DFT results

At the WC level, tetragonal AgGeP2 (space group No. 122) shows a volume of 21 Å³/atom.
At the PBEsol level, hexagonal Zr3Cu4Ga2 (space group No. 189) shows an elastic constant C33 of 167.2 GPa, an elastic constant C44 of 100.5 GPa, a Poisson's ratio (Hill average) of 0.324, a longitudinal speed of sound in a polycrystal of 5.218 km/s, a transverse speed of sound in a polycrystal of 2.665 km/s and an elastic Debye temperature of 355.7 K.
At the PBEsol+D3(BJ) level, tetragonal RbMg4P2As (space group No. 123) (+3.6% uniaxial strain along [100]) (remark: without LO-TO splitting) shows a top optical phonon of 371 cm-1.
At the r²SCAN+D3(BJ) level, ZnInGaSe3Te (space group P1) shows a computed band gap of 1.5 eV.